DFT results

1. BaZnSb2 [P4/nmm, #129]: r2SCAN+rVV10 formation energy per atom -0.75 eV per atom
2. Cd5OS4 [I-4, #82]: r2SCAN+rVV10 formation energy per atom -0.85 eV per atom
3. ordered MgSnAs1.5P0.5 [C2, #5]: DFT (r2SCAN) formation energy per atom -0.41 eV per atom
4. Nb4CoGe [P4/mcc, #124]: DFT (r2SCAN) formation energy per atom -0.27 eV per atom
5. Ga4SnSb2Te [I-4, #82]: r2SCAN+rVV10 formation energy per atom -0.18 eV per atom
6. TlCdBr3 [Pnma]: DFT (r2SCAN) formation energy per atom -1.05 eV per atom
7. Bi5S7 [C2/m, #12]: DFT (r2SCAN) formation energy per atom -0.35 eV per atom
8. Ca4Zr4Ge7O25(CO3) [P1, #1], without spin polarization: DFT (r2SCAN) formation energy per atom -2.62 eV per atom
9. PbSnO4 [P2/c, #13]: DFT (r2SCAN) formation energy per atom -1.39 eV per atom
10. Na2MgBr4 [I4/mmm, #139]: r2SCAN+rVV10 formation energy per atom -1.61 eV per atom
11. Hf3AsN [Cmcm, #63]: DFT (r2SCAN) formation energy per atom -1.33 eV per atom
12. Ba24Pt3Ti20GeO72 [P3m1, #156]: DFT (r2SCAN) formation energy per atom -3.16 eV per atom